HSE06 hybrid DFT gives a V_As carrying 2 extra H atoms near the Al$_2$O$_3$ interface with cation-terminated In$_{0.5}$Ga$_{0.5}$As(001) (d = 2.0 Å into In$_{0.5}$Ga$_{0.5}$As, measured from interface 1 (Al$_2$O$_3$ on the upper, cation-terminated (001) face of In$_{0.5}$Ga$_{0.5}$As)) (remark: one site in one model; this method missed its lab check) a one third of the trace of the 115In hyperfine tensor A, atom with the most spin, charge state 0 of 9295.4 MHz.